DFT results

| formula | system | method | remark | NQCC C_Q for ¹⁷O [MHz] |
|---|---|---|---|---|
| amorphous In-Ga-Zn-O (In:Ga:Zn = 4:2:3) | O atom (bonded to 3 In and 1 Zn; 3.88 Å from the defect) at interstitial H (charge -1; as H on metal; nearest metals In at 1.8 Å, Zn at 2.3 Å, In at 2.8 Å, Zn at 3.0 Å and Zn at 3.1 Å) | HSE06 on r2SCAN geometries | such values missed their lab check; a learned potential made the glass; usually not the lowest form at this charge | -2.08 |